r2SCAN+rVV10 run on β-CuSCN [P6₃mc, hexagonal], (101̄0) surface finished: γ_surf = 0.25 J/m^2
r2SCAN+rVV10 run on LaC₃N₃ [Fm3̄m, cubic], (1 0 0) surface finished: γ_surf = 0.32 J/m^2
r²SCAN run on PbPd₂Li [Fm3̄m, cubic], (3 3 1) surface finished: γ_surf = 0.83 J/m^2
r²SCAN run on IrB₃S₃ [Cm, monoclinic], (1 3 0) surface (remark: may be polar) finished: γ_surf = 1.08 J/m^2
r²SCAN run on AuBe [Pm-3m], (210) surface (remark: perhaps lowered by a distortion) finished: γ_surf = 1.13 J/m^2
r2SCAN+rVV10 run on L12 Pt3Sn [Pm-3m], (110) surface finished: γ_surf = 2.06 J/m^2
r²SCAN run on HfPt2 [Pnma], (013) surface finished: γ_surf = 1.77 J/m^2
r2SCAN+rVV10 run on RhCeSb [P6₃/mmc, hexagonal], (101̄2) surface finished: γ_surf = 0.97 J/m^2
r2SCAN+rVV10 run on BiCuBa [P6₃/mmc, hexagonal], (101̄2) surface finished: γ_surf = 0.72 J/m^2
r²SCAN run on ZnW₉C₈ [P6̄m2, hexagonal], (0001) surface finished: γ_surf = 1.94 J/m^2
r2SCAN+rVV10 run on HfTi [P-6m2], (0001) surface finished: γ_surf = 2.24 J/m^2
r2SCAN+rVV10 run on TlRuLa₂ [P4/mmm, tetragonal], (1 0 2) surface finished: γ_surf = 1.00 J/m^2